{"formula": "α-cristobalite SiO₂(101) with a surface NH₂ density of 4.9 nm⁻²", "case": "Mo(CO)6 adsorbed, slab cell with a surface area of 1.63 nm²", "xc": "ωB97M-V//r2SCAN+rVV10", "remark": "not checked against measurements; the slab has a lower form; the surface is metastable, as it has a lower form", "molecular adsorption energy (negative if bound) [eV]": -0.53}
{"formula": "amorphous TiO2 with 4.1 OH per nm², carrying the product of O-H* + MoOCl4 → O-MoOCl3* + HCl", "case": "reaction MoOCl3* + H2 → MoHOCl2* + HCl, 1.46 nm² cell", "xc": "r2SCAN+rVV10", "remark": "one patch of a glass that a learned potential made", "length of the Mo-H bond created by the reaction, measured in the product [Å]": 1.68}
{"formula": "bare Ru(0001)", "case": "reaction Ru(tmm)(CO)3 → Ru(tmm)(CO)2* + CO* (Ru(tmm)(CO)3 = tricarbonyl(trimethylenemethane)ruthenium) at a full inhibitor layer of diethyl sulfide (bound by Et2S → C2H5S* + C2H5*; 2.5 per nm²), 1.57 nm² cell", "xc": "r2SCAN+rVV10", "remark": "the inhibitors move aside, over an unknown barrier", "atoms-in-molecules (AIM) charge of the reacting C atom at the transition state [e]": 0.57}
{"formula": "wurtzite-structure (B4) CoO(0001) with 5.7 bridging OH per nm², standing in for the native oxide of cobalt", "case": "H2O adsorbed on a full inhibitor layer of ethanol (bound by EtOH + OH* → C2H5O* + H2O; 5.7 per nm²), slab cell with a surface area of 1.40 nm²", "xc": "r2SCAN+rVV10", "remark": "this method missed its lab check on layers' densities and losses; includes a rearrangement of the surface; the reference surface relaxed to a lower form", "molecular adsorption energy (negative if bound) [eV]": -0.82}
{"formula": "Co(0001) (clean surface)", "case": "reaction HfCpCl3 → Hf(C5H5)Cl2* + Cl* (HfCpCl3 = trichloro(cyclopentadienyl)hafnium), slab cell with a surface area of 0.84 nm²", "xc": "r2SCAN+rVV10", "remark": "not checked against measurements", "ΔE_rxn (separated reactants → adsorbed products) [eV]": -2.34}
{"formula": "W(110) (clean surface)", "case": "reaction C3H7O* → C3H6O + H* at a full inhibitor layer of isopropanol (bound by iPrOH → C3H7O* + ½ H2; 4.0 per nm²), slab cell with a surface area of 1.48 nm²", "xc": "transition-state theory on rev-vdW-DF2//r2SCAN+rVV10", "remark": "r2SCAN+rVV10 missed its lab check on layers' densities and losses; the loss may only thin the layer; with estimated vibrations", "log10(r_net / s⁻¹) per site at 150 °C, competing reactions neglected": 0.6, "log10(r_net / s⁻¹) per site at 250 °C, competing reactions neglected": 3.6, "log10(r_net / s⁻¹) per site at 350 °C, competing reactions neglected": 5.6, "log10(r_net / s⁻¹) per site at 450 °C, competing reactions neglected": 6.8}
{"formula": "Cu(111) (clean surface)", "case": "reaction Ru(EtCp)2 → Ru(EtCp)* + EtCp* (Ru(EtCp)2 = bis(ethylcyclopentadienyl)ruthenium) at a full inhibitor layer of butyltrihydroxysilane (bound by Si(nBu)(OH)3 → SiC4H11O3* + ½ H2; 5.4 per nm²), less one molecule per cell,, slab cell with a surface area of 1.48 nm²", "xc": "rev-vdW-DF2//r2SCAN+rVV10", "remark": "not checked against measurements; a surface atom is drawn up, over an unknown barrier; from a constrained structure, not a true saddle; the inhibitors move aside, over an unknown barrier; the reference layer relaxed to a lower form", "apparent barrier (transition state vs. separated reactants) [eV]": 3.61, "reaction barrier from the adsorbed state [eV]": 4.09}
{"formula": "TiN(100) (clean surface)", "case": "MoCl5 adsorbed on a full inhibitor layer of octylphosphonic acid (bound by OctPO3H2 → PC8H18O3* + ½ H2; 5.0 per nm²), less one molecule per cell,, 1.78 nm² slab cell, gas phase at 10 Pa", "xc": "transition-state theory on r2SCAN+rVV10", "remark": "not checked against measurements; each molecule is taken to wait as the bound ion; the adsorbed precursor is ionized, so this holds only at about one per cell; with estimated vibrations", "log10 of the equilibrium fractional coverage by the intact molecule at 400 °C, ignoring reactions": -2.1}
{"formula": "amorphous Al2O3 with 7.2 OH per nm²", "case": "reaction C8H11O3Si* + H* → C8H12O3Si at a full inhibitor layer of trimethoxy(phenyl)silane (bound by SiPh(OMe)3 + H* → SiC8H11O2* + CH4O; 1.8 per nm²), 1.11 nm² cell", "xc": "transition-state theory on r2SCAN+rVV10", "remark": "this method missed its lab check on layers' densities and losses; one patch of a glass that a learned potential made; the slab has a lower form", "log10(r_net / s⁻¹) per site at 150 °C, competing reactions neglected": -2.4, "log10(r_net / s⁻¹) per site at 250 °C, competing reactions neglected": 2.0, "log10(r_net / s⁻¹) per site at 350 °C, competing reactions neglected": 5.0, "log10(r_net / s⁻¹) per site at 450 °C, competing reactions neglected": 7.1}
{"formula": "a-HfO₂ with a surface OH coverage of 6.7 per nm²", "case": "reaction C2H5S2* + H* → ethanedithiol at a full inhibitor layer of 1,2-ethanedithiol (bound by ethanedithiol + OH* → C2H5S2* + H2O; 3.3 per nm²), slab cell with a surface area of 1.19 nm²", "xc": "optB88-vdW//r2SCAN+rVV10", "remark": "r2SCAN+rVV10 missed its lab check on layers' densities and losses; one patch of a glass that a learned potential made", "energy barrier to reaction [eV]": 0.75, "reaction energy excluding product desorption [eV]": 0.51, "ΔE_r (gaseous product desorbed) [eV]": 1.76, "byproduct desorption energy, E_des [eV]": 1.24}
{"formula": "a-MoO₃ surface (4.1 OH nm⁻²) representing the native oxide of molybdenum", "case": "reaction O-H* + MoCl5 → O-MoCl4* + HCl at a full inhibitor layer of pyridine (bound by pyridine → C5H4N* + H*; 2.0 per nm²), less one molecule per cell,, slab cell with a surface area of 1.46 nm²", "xc": "r2SCAN+rVV10", "remark": "not checked against measurements; a structure isn't fully relaxed; its electronic state is in doubt; one patch of a glass that a learned potential made", "ΔE_rxn (separated reactants → adsorbed products) [eV]": -1.42}
{"formula": "hydroxylated monoclinic ZrO2(-111), with 4.5 bridging OH per nm², carrying the product of O-H* + Mo(NMe2)4 → O-Mo(NMe2)3* + HNMe2", "case": "reaction Mo(NMe2)3* + H2 → MoH(NMe2)2* + HNMe2 (with further changes of bonds), 1.33 nm² slab cell, gas phase at 10 Pa", "xc": "transition-state theory on rev-vdW-DF2//r2SCAN+rVV10", "remark": "not checked against measurements; a barrierless path may exist; a structure isn't fully relaxed; the precursor's own reaction is doubtful", "log10(k_−1/s⁻¹) for the reverse step at 250 °C": 8.1}